Calculated properties

When an O atom (bonded to 4 In; 3.47 Å from the defect) at interstitial H (charge -1; as a hydroxyl; nearest metals In at 2.6 Å, In at 2.7 Å, In at 2.7 Å, In at 2.7 Å and In at 2.9 Å) in non-crystalline In$_2$O$_3$ is calculated with r2SCAN (remark: not checked against measurements; a learned potential made the glass; it may ionize in a larger cell; metals trap two of the electrons, and in HSE06 such forms are almost never as stable as charge +1; without the cell's charged background, about 0.2 eV higher per unit of positive charge; with the core hole its sign may differ), the initial-state O 1s core-level binding energy shift relative to the O average in the defect-free film is 0.01 eV and the O 1s BE shift (initial state only, same atom, defective minus pristine) is -0.03 eV.
We ran r2SCAN on an O atom (bonded to 2 In and 2 Ga; 3.02 Å from the defect) at an O vacancy (charge +2; the missing O was bonded to 1 In and 2 Ga; nearest metals Ga at 1.8 Å, In at 2.1 Å, Ga at 2.6 Å, Ga at 3.2 Å and In at 3.3 Å) in In-Ga-O in the amorphous phase (In:Ga at. ratio 1:2) (remark: not checked against measurements; a learned potential made the glass; includes a lasting rearrangement of the glass; without the cell's charged background, about 0.2 eV higher per unit of positive charge; with the core hole its sign may differ) and found that its initial-state O 1s core-level binding energy shift relative to the O average in the defect-free film is 0.16 eV and its O 1s BE shift (initial state only, same atom, defective minus pristine) is 0.34 eV.
We ran r2SCAN on an O atom (bonded to 2 Ga and 2 Zn; to 2 Ga and 1 Zn without the defect; 2.37 Å from the defect) at an O vacancy (charge +2; the missing O was bonded to 2 Ga and 1 Zn; nearest metals Zn at 1.6 Å, Ga at 2.2 Å, Ga at 2.6 Å, Zn at 3.2 Å and Ga at 3.3 Å) in Ga-Zn-O in the amorphous phase (Ga:Zn at. ratio 1:1) (remark: not checked against measurements; a learned potential made the glass; includes a lasting rearrangement of the glass; without the cell's charged background, about 0.2 eV higher per unit of positive charge; with the core hole its sign may differ) and found that its initial-state O 1s core-level binding energy shift relative to the O average in the defect-free film is 0.69 eV and its O 1s BE shift (initial state only, same atom, defective minus pristine) is 0.92 eV.
When an O atom (bonded to 3 In and 1 Zn; 2.89 Å from the defect) at an O vacancy holding one H (charge -1; as H on metal; the missing O was bonded to 1 In, 1 Ga and 2 Zn; nearest metals Zn at 1.6 Å, Ga at 1.7 Å, Zn at 2.0 Å, In at 2.6 Å and Zn at 3.2 Å) in a-InGaZnO (In:Ga:Zn = 4:2:3) is calculated with r2SCAN (remark: not checked against measurements; a learned potential made the glass; it may ionize in a larger cell; metals trap two of the electrons, and in HSE06 such forms are almost never as stable as charge +1; without the cell's charged background, about 0.2 eV higher per unit of positive charge; with the core hole its sign may differ), the initial-state O 1s core-level binding energy shift relative to the O average in the defect-free film is -0.31 eV and the O 1s BE shift (initial state only, same atom, defective minus pristine) is -0.15 eV.
When an O atom (bonded to 4 In; 3.29 Å from the defect) at an O vacancy (charge 0; the missing O was bonded to 4 In; nearest metals In at 1.5 Å, In at 2.2 Å, In at 2.2 Å, In at 2.5 Å and In at 3.7 Å) in In-Ga-O in the amorphous phase (In:Ga at. ratio 3:1) is calculated with r2SCAN (remark: not checked against measurements; a learned potential made the glass; with the core hole its sign may differ), the initial-state O 1s core-level binding energy shift relative to the O average in the defect-free film is 0.50 eV and the O 1s BE shift (initial state only, same atom, defective minus pristine) is 0.05 eV.
When an O atom (bonded to 1 In, 1 Ga and 2 Zn; 2.98 Å from the defect) at an O vacancy (charge 0; the missing O was bonded to 4 Zn; nearest metals Zn at 1.6 Å, Zn at 1.6 Å, Zn at 1.7 Å, Zn at 2.1 Å and Ga at 3.5 Å) in a-InGaZnO (In:Ga:Zn = 5:1:6) is calculated with r2SCAN (remark: not checked against measurements; a learned potential made the glass; with the core hole its sign may differ), the initial-state O 1s core-level binding energy shift relative to the O average in the defect-free film is 0.16 eV and the O 1s BE shift (initial state only, same atom, defective minus pristine) is -0.29 eV.
When an O atom (bonded to 3 Ga; 3.20 Å from the defect) at an O vacancy (charge +2; the missing O was bonded to 1 In and 2 Ga; nearest metals Ga at 2.2 Å, In at 2.3 Å, Ga at 2.7 Å, Ga at 2.9 Å and Ga at 3.3 Å) in In-Ga-O in the amorphous phase (In:Ga at. ratio 1:5) is calculated with r2SCAN (remark: not checked against measurements; a learned potential made the glass; without the cell's charged background, about 0.2 eV higher per unit of positive charge; with the core hole its sign may differ), the initial-state O 1s core-level binding energy shift relative to the O average in the defect-free film is 0.42 eV and the O 1s BE shift (initial state only, same atom, defective minus pristine) is 0.15 eV.
We ran r2SCAN on an O atom (bonded to 3 In and 1 Ga; 2.80 Å from the defect) at an O vacancy with two H 2.1 and 4.1 Å away (charge +2; as one H on metal and a hydroxyl; the missing O was bonded to 1 In and 2 Ga; the metals nearest to the vacant site are Ga at 2.4 Å, In at 2.5 Å, Ga at 2.6 Å, In at 3.2 Å and In at 3.3 Å) in a-InGaZnO (In:Ga:Zn = 3:2:1) (remark: not checked against measurements; a learned potential made the glass; without the cell's charged background, about 0.2 eV higher per unit of positive charge; with the core hole its sign may differ) and found that its initial-state O 1s core-level binding energy shift relative to the O average in the defect-free film is 0.49 eV and its O 1s BE shift (initial state only, same atom, defective minus pristine) is 0.35 eV.
When an O atom (bonded to 3 Ga; 3.79 Å from the defect) at interstitial H (charge -1; as a hydroxyl; nearest metals Zn at 2.3 Å, Ga at 2.3 Å, Ga at 2.4 Å, Ga at 2.7 Å and Ga at 3.0 Å) in amorphous Ga-Zn oxide (Ga:Zn = 5:1) is calculated with r2SCAN (remark: not checked against measurements; a learned potential made the glass; metals trap two of the electrons; includes a lasting rearrangement of the glass; without the cell's charged background, about 0.2 eV higher per unit of positive charge; with the core hole its sign may differ), the initial-state O 1s core-level binding energy shift relative to the O average in the defect-free film is -0.39 eV and the O 1s BE shift (initial state only, same atom, defective minus pristine) is -0.36 eV.
We ran r2SCAN on an O atom (bonded to 1 In and 2 Ga; 2.95 Å from the defect) at an O vacancy (charge +2; the missing O was bonded to 3 Ga; nearest metals Ga at 2.4 Å, Ga at 2.7 Å, Ga at 2.9 Å, Ga at 3.3 Å and Ga at 3.5 Å) in a-InGaZnO (In:Ga:Zn = 1:4:1) (remark: not checked against measurements; a learned potential made the glass; without the cell's charged background, about 0.2 eV higher per unit of positive charge; with the core hole its sign may differ) and found that its initial-state O 1s core-level binding energy shift relative to the O average in the defect-free film is -0.36 eV and its O 1s BE shift (initial state only, same atom, defective minus pristine) is 0.05 eV.
We ran r2SCAN on an O atom (bonded to 1 Ga and 3 Zn; 3.74 Å from the defect) at an O vacancy (charge +2; the missing O was bonded to 4 Zn; nearest metals Zn at 1.9 Å, Zn at 2.1 Å, Zn at 2.4 Å, Zn at 3.0 Å and Zn at 3.3 Å) in Ga-Zn-O in the amorphous phase (Ga:Zn at. ratio 1:2) (remark: not checked against measurements; a learned potential made the glass; without the cell's charged background, about 0.2 eV higher per unit of positive charge; with the core hole its sign may differ) and found that its initial-state O 1s core-level binding energy shift relative to the O average in the defect-free film is 0.24 eV and its O 1s BE shift (initial state only, same atom, defective minus pristine) is 0.13 eV.
When an O atom (bonded to 1 In and 2 Ga; 3.29 Å from the defect) at an O vacancy with one H 2.5 Å away (charge -1; as H on metal; the missing O was bonded to 2 In, 1 Ga and 1 Zn; the metals nearest to the vacant site are In at 1.6 Å, Ga at 1.7 Å, Zn at 2.3 Å, In at 2.6 Å and In at 3.5 Å) in a-InGaZnO (In:Ga:Zn = 2:3:1) is calculated with r2SCAN (remark: not checked against measurements; a learned potential made the glass; metals trap two of the electrons, and in HSE06 such forms are almost never as stable as charge +1; without the cell's charged background, about 0.2 eV higher per unit of positive charge; with the core hole its sign may differ), the initial-state O 1s core-level binding energy shift relative to the O average in the defect-free film is 0.28 eV and the O 1s BE shift (initial state only, same atom, defective minus pristine) is -0.27 eV.
We ran r2SCAN on an O atom (bonded to 2 Ga and 1 Zn; 3.43 Å from the defect) at an O vacancy (charge +2; the missing O was bonded to 2 Ga and 1 Zn; nearest metals Zn at 2.6 Å, Ga at 2.9 Å, Ga at 3.0 Å, Zn at 3.1 Å and Zn at 3.2 Å) in a-InGaZnO (In:Ga:Zn = 1:1:2) (remark: not checked against measurements; a learned potential made the glass; includes a lasting rearrangement of the glass; without the cell's charged background, about 0.2 eV higher per unit of positive charge; with the core hole its sign may differ) and found that its initial-state O 1s core-level binding energy shift relative to the O average in the defect-free film is 0.67 eV and its O 1s BE shift (initial state only, same atom, defective minus pristine) is 0.11 eV.
We ran r2SCAN on an O atom (bonded to 4 Zn; 2.79 Å from the defect) at interstitial H (charge -1; as H on metal; nearest metals In at 1.8 Å, Zn at 2.7 Å, In at 2.8 Å, Zn at 2.9 Å and Zn at 2.9 Å) in In-Zn-O in the amorphous phase (In:Zn at. ratio 1:5) (remark: not checked against measurements; a learned potential made the glass; usually not the lowest form at this charge; includes a lasting rearrangement of the glass; without the cell's charged background, about 0.2 eV higher per unit of positive charge; with the core hole its sign may differ) and found that its initial-state O 1s core-level binding energy shift relative to the O average in the defect-free film is 0.01 eV and its O 1s BE shift (initial state only, same atom, defective minus pristine) is 0.01 eV.
We ran r2SCAN on an O atom (bonded to 1 Ga and 2 Zn; 3.21 Å from the defect) at an O vacancy holding one H (charge +1; as H on metal; the missing O was bonded to 2 Ga and 1 Zn; nearest metals Zn at 1.7 Å, Ga at 1.8 Å, Ga at 3.1 Å, Ga at 3.3 Å and Ga at 3.3 Å) in Ga-Zn-O in the amorphous phase (Ga:Zn at. ratio 2:1) (remark: not checked against measurements; a learned potential made the glass; without the cell's charged background, about 0.2 eV higher per unit of positive charge; with the core hole its sign may differ) and found that its initial-state O 1s core-level binding energy shift relative to the O average in the defect-free film is -0.77 eV and its O 1s BE shift (initial state only, same atom, defective minus pristine) is -0.13 eV.
When an O atom (bonded to 3 In and 1 Ga; 3.40 Å from the defect) at an O vacancy with one H 3.5 Å away (charge -1; as H on metal; the missing O was bonded to 3 In and 1 Ga; the metals nearest to the vacant site are In at 1.6 Å, In at 1.8 Å, In at 2.2 Å, Zn at 3.5 Å and Ga at 3.6 Å) in non-crystalline InGaZnO$_4$ is calculated with r2SCAN (remark: not checked against measurements; a learned potential made the glass; metals trap two of the electrons, and in HSE06 such forms are almost never as stable as charge +1; without the cell's charged background, about 0.2 eV higher per unit of positive charge; with the core hole its sign may differ), the initial-state O 1s core-level binding energy shift relative to the O average in the defect-free film is 0.30 eV and the O 1s BE shift (initial state only, same atom, defective minus pristine) is 0.05 eV.